Calculated properties

formula	space group	functional	result
Pb2Sb2Te5	P-3m1, No. 164	r2SCAN+rVV10	magnetic moment 0.00 μB/atom
Sr2BiNbO6	R3, No. 146	r²SCAN	formation energy -2.66 eV/atom
WB2Se2S2	P3m1	rev-vdW-DF2	density 6.08 g/cm³
CsMoO2(AsO4)	Fddd	r²SCAN	calculated Kane energy of the transition across the least direct gap 0.00 eV